Simulation summary

When the Rh4NiIn5 (110) surface (P4/mmm, No. 123) (8.8-Å-thick slab) is calculated with HSE06, the electronic DOS in a window of about ±0.2 eV centered on the Fermi energy is 0.413 states/eV per atom.
When the (100) surface of Ni2AgSn (Ama2) (8.8 Å film) is calculated with PBEsol, the electronic DOS in a window of about ±0.2 eV centered on the Fermi energy is 0.732 states/eV per atom.
We ran LDA on the LaNiRuGe2 (100) surface (I-4m2, No. 119) (12.2-Å-thick slab) and found that its electronic DOS in a window of about ±0.2 eV centered on the Fermi energy is 0.515 states/eV per atom.
We ran r2SCAN+D3(BJ)+SOC on the Ca2In2Bi3 (100) surface (C2/m, No. 12) (8.1-Å-thick slab) and found that its electronic DOS in a window of about ±0.2 eV centered on the Fermi energy is 0.623 states/eV per atom.
We ran r2SCAN+D3(BJ)-ATM on the ScHfAg (001) surface (Pnma, No. 62) (12.1-Å-thick slab) and found that its electronic DOS in a window of about ±0.2 eV centered on the Fermi energy is 1.482 states/eV per atom.
When a (010) slab of MoPt2Si2Ge (~9 Å thick, indexed on the ordered crystal's axes, outermost Si replaced by Ni) is calculated with r²SCAN, the electronic DOS in a window of about ±0.2 eV centered on the Fermi energy is 0.850 states/eV per atom.
When TiCo5 (Cmmm, No. 65) is calculated with r2SCAN+SOC (remark: doubtful), the electronic DOS in a window of about ±0.2 eV centered on the Fermi energy is 0.665 states/eV per atom, the maximum site-projected spin moment is 1.727 Bohr magnetons and the largest orbital moment magnitude on any atom is 0.069 Bohr magnetons.
We ran r²SCAN on the Ca8Rh (111) surface (Fm-3m, No. 225) (19.1-Å-thick slab) (remark: doubtful) and found that its electronic DOS in a window of about ±0.2 eV centered on the Fermi energy is 0.851 states/eV per atom.
We ran optB88-vdW on ordered Sr0.7Ca0.3 (P-1, No. 2) and found that its electronic DOS in a window of about ±0.2 eV centered on the Fermi energy is 1.212 states/eV per atom.
When the NiAg2Al4 (100) surface (I4mm, No. 107) (7.1-Å-thick slab) is calculated with v2-sregTM (remark: doubtful: the cells may differ in a second way, such as a distortion that only some of them made, so their differences needn't come from the stated change), the electronic DOS in a window of about ±0.2 eV centered on the Fermi energy is 0.367 states/eV per atom.
When the BaMgCuAs2 (100) surface (I-4m2, No. 119) (4.2-Å-thick slab) is calculated with PBEsol, the electronic DOS in a window of about ±0.2 eV centered on the Fermi energy is 0.693 states/eV per atom.
When the BaCaZn (110) surface (P4/mmm, No. 123) (8.2-Å-thick slab) is calculated with r2SCAN+SOC (remark: doubtful), the electronic DOS in a window of about ±0.2 eV centered on the Fermi energy is 1.012 states/eV per atom.
We ran HISS on the BaSr4Zn (101) surface (P4/mmm, No. 123) (11.6-Å-thick slab) and found that its electronic DOS in a window of about ±0.2 eV centered on the Fermi energy is 1.151 states/eV per atom.
When the Ni8P (101) surface (I4/mmm, No. 139) (9.4-Å-thick slab) is calculated with HSE12s (remark: doubtful: the cells may be in different spin or electronic states, so their differences needn't come from the stated change), the electronic DOS in a window of about ±0.2 eV centered on the Fermi energy is 0.225 states/eV per atom, the spin polarization around the Fermi energy is -2.45 % and the maximum site-projected spin moment is 1.024 Bohr magnetons.
We ran r2SCAN+rVV10 on the NaBa2RuO6 (110) surface (Fm-3m, No. 225) (8.7-Å-thick slab) and found that its electronic DOS in a window of about ±0.2 eV centered on the Fermi energy is 0.370 states/eV per atom, its spin polarization around the Fermi energy is 99.58 % and its maximum site-projected spin moment is 0.895 Bohr magnetons.
When the SrIrPdGa2 (100) surface (P4/nmm, No. 129) (8.7-Å-thick slab) is calculated with TM (remark: doubtful), the electronic DOS in a window of about ±0.2 eV centered on the Fermi energy is 0.456 states/eV per atom.
When the CaPtAs (11-20) surface (P-6m2, No. 187) (8.4-Å-thick slab) is calculated with SG4, the electronic DOS in a window of about ±0.2 eV centered on the Fermi energy is 0.508 states/eV per atom.
When the SrZn2In (11-20) surface (R3m, No. 160) (8.8-Å-thick slab) is calculated with vdW-DF3-opt1 (remark: doubtful), the electronic DOS in a window of about ±0.2 eV centered on the Fermi energy is 0.607 states/eV per atom.
When TaMoN2 (P-3m1) is calculated with PBEsol, the electronic DOS in a window of about ±0.2 eV centered on the Fermi energy is 0.383 states/eV per atom, the ⟨vF⟩ is 6.279 10⁵ m/s, the G_VRH is 229.5 GPa, the aggregate Young's modulus Y (VRH) is 569.3 GPa, the elastic tensor component C11 is 582.9 GPa and the elastic tensor component C12 is 245.6 GPa.
When the Zr2NiCu (001) surface (P2_1/m, No. 11) (17.8-Å-thick slab) is calculated with r2SCAN+rVV10+SOC, the electronic DOS in a window of about ±0.2 eV centered on the Fermi energy is 0.812 states/eV per atom.
When the PtBi2Se (11-20) surface (R-3m, No. 166) (4.0-Å-thick slab) is calculated with r²SCAN, the electronic DOS in a window of about ±0.2 eV centered on the Fermi energy is 0.239 states/eV per atom.
When the (100) surface of CuClI (P-1) (12.0 Å film) is calculated with LDA, the electronic DOS in a window of about ±0.2 eV centered on the Fermi energy is 0.951 states/eV per atom.
We ran v2-sregTM on the BaPd2GaSb (100) surface (P4/nmm, No. 129) (4.6-Å-thick slab) and found that its electronic DOS in a window of about ±0.2 eV centered on the Fermi energy is 0.523 states/eV per atom.
When the (001) surface of Au2Al (Pnma) (17.7 Å film) is calculated with r²SCAN, the electronic DOS in a window of about ±0.2 eV centered on the Fermi energy is 0.276 states/eV per atom.